{"compound": "rhombohedral ThSrCl6", "space_group": "R-3", "method": "SevenNet-0 (machine-learned potential)", "remark": "doubtful: it relaxed to a cell whose proportions differ from the given one's by over 8%", "elastic constant C44 [GPa]": 5.40, "Poisson's ratio (Hill average)": 0.193, "longitudinal speed of sound in a polycrystal [km/s]": 1.877, "transverse speed of sound in a polycrystal [km/s]": 1.158, "elastic Debye temperature [K]": 114.1}
{"compound": "tetragonal GaNi2Hf2Sb", "space_group": "I-42d", "method": "SevenNet-l3i5 (machine-learned potential)", "elastic constant C44 [GPa]": 30.40, "highest zone-centre vibration of the computed cell [cm⁻¹]": 231.3, "Poisson's ratio (Hill average)": 0.370, "longitudinal speed of sound in a polycrystal [km/s]": 4.339, "transverse speed of sound in a polycrystal [km/s]": 1.970, "elastic Debye temperature [K]": 250.9}
{"compound": "tetragonal BiSn3Cd2Au4Sb2", "space_group": "I-42m", "method": "MACE-MPA-0 (machine-learned potential)", "elastic constant C44 [GPa]": 7.57, "Poisson's ratio (Hill average)": 0.415, "longitudinal speed of sound in a polycrystal [km/s]": 2.812, "transverse speed of sound in a polycrystal [km/s]": 1.071, "elastic Debye temperature [K]": 122.4}
{"compound": "hexagonal GaV4CdC2", "space_group": "P-6m2", "method": "PET-OMAD-S (machine-learned potential)", "elastic constant C44 [GPa]": 92.92, "Poisson's ratio (Hill average)": 0.257, "longitudinal speed of sound in a polycrystal [km/s]": 6.255, "transverse speed of sound in a polycrystal [km/s]": 3.578, "elastic Debye temperature [K]": 514.7}
{"compound": "tetragonal NiYGe", "space_group": "P4/nmm", "method": "MACE-MPA-0 (machine-learned potential)", "elastic constant C44 [GPa]": 48.35, "Poisson's ratio (Hill average)": 0.284, "longitudinal speed of sound in a polycrystal [km/s]": 4.866, "transverse speed of sound in a polycrystal [km/s]": 2.671, "elastic Debye temperature [K]": 334.5}
{"compound": "tetragonal TlLi2I3", "space_group": "P-4m2", "method": "PET-MAD-S 1.6 (machine-learned potential)", "elastic constant C44 [GPa]": 6.06, "Poisson's ratio (Hill average)": 0.330, "longitudinal speed of sound in a polycrystal [km/s]": 2.253, "transverse speed of sound in a polycrystal [km/s]": 1.135, "elastic Debye temperature [K]": 116.5}
{"compound": "D03 AlCu3", "method": "PBEsol", "elastic constant C44 [GPa]": 115.8, "Poisson's ratio (Hill average)": 0.383}
{"compound": "tetragonal BiZnCa", "space_group": "I4/mmm", "method": "PET-OMAD-S (machine-learned potential)", "elastic constant C44 [GPa]": 1.63, "Poisson's ratio (Hill average)": 0.413}
{"compound": "rhombohedral Au4SrP2", "space_group": "R-3m", "method": "PET-MAD-S 1.6 (machine-learned potential)", "elastic constant C44 [GPa]": 14.12, "Poisson's ratio (Hill average)": 0.394, "longitudinal speed of sound in a polycrystal [km/s]": 2.973, "transverse speed of sound in a polycrystal [km/s]": 1.245, "elastic Debye temperature [K]": 154.1}
{"compound": "SnGeSi4", "space_group": "P3m1", "method": "PET-OMAD-S (machine-learned potential)", "elastic constant C44 [GPa]": 32.75, "Poisson's ratio (Hill average)": 0.273, "Vickers hardness (empirical estimate) [GPa]": 5.840, "longitudinal speed of sound in a polycrystal [km/s]": 5.770, "transverse speed of sound in a polycrystal [km/s]": 3.223, "elastic Debye temperature [K]": 378.0}
{"compound": "tetragonal Zn2Ru4TiGe", "space_group": "P4/mmm", "method": "PET-OMat-S (machine-learned potential)", "elastic constant C44 [GPa]": 99.61, "Poisson's ratio (Hill average)": 0.314, "longitudinal speed of sound in a polycrystal [km/s]": 5.617, "transverse speed of sound in a polycrystal [km/s]": 2.927, "elastic Debye temperature [K]": 405.1}
{"compound": "trigonal NbTaV2N4", "space_group": "P3m1", "method": "SevenNet-l3i5 (machine-learned potential)", "elastic constant C44 [GPa]": 47.67, "Poisson's ratio (Hill average)": 0.411, "longitudinal speed of sound in a polycrystal [km/s]": 5.848, "transverse speed of sound in a polycrystal [km/s]": 2.274, "elastic Debye temperature [K]": 336.4}
{"compound": "tetragonal ScSrSb", "space_group": "I4/mmm", "method": "MACE-MPA-0 (machine-learned potential)", "elastic constant C44 [GPa]": 23.76, "Poisson's ratio (Hill average)": 0.258, "longitudinal speed of sound in a polycrystal [km/s]": 4.019, "transverse speed of sound in a polycrystal [km/s]": 2.295, "elastic Debye temperature [K]": 243.8}
{"compound": "TiNb3Mo2C3", "space_group": "P3m1", "method": "MACE-MPA-0 (machine-learned potential)", "elastic constant C44 [GPa]": 48.51, "Poisson's ratio (Hill average)": 0.354, "longitudinal speed of sound in a polycrystal [km/s]": 6.573, "transverse speed of sound in a polycrystal [km/s]": 3.126, "elastic Debye temperature [K]": 443.4}
{"compound": "rhombohedral AlGa2InO6", "space_group": "R-3", "method": "PET-OMat-S+D3(BJ) (machine-learned potential)", "elastic constant C44 [GPa]": 67.53, "Poisson's ratio (Hill average)": 0.272, "longitudinal speed of sound in a polycrystal [km/s]": 7.106, "transverse speed of sound in a polycrystal [km/s]": 3.978, "elastic Debye temperature [K]": 598.1}
{"compound": "InAl2PBi2", "space_group": "P3m1", "method": "PET-MAD-S 1.6 (machine-learned potential)", "elastic constant C44 [GPa]": 24.18, "Poisson's ratio (Hill average)": 0.291, "longitudinal speed of sound in a polycrystal [km/s]": 3.753, "transverse speed of sound in a polycrystal [km/s]": 2.038, "elastic Debye temperature [K]": 218.2}